Within r2SCAN+rVV10, the polar Pca2₁ phase of HfO<sub>2</sub> with 3.12 cat.% Be and compensating vacancies on 1.56% of O sites ((111) epitaxial film, -2% biaxial strain, alloy modeled by one Hf<sub>31</sub>BeO<sub>63</sub> SQS) is found to have a mean Born effective charge of Be of 2.01 e, a mean Born effective charge of Hf of 5.19 e and a mean Born effective charge of O of -2.58 e.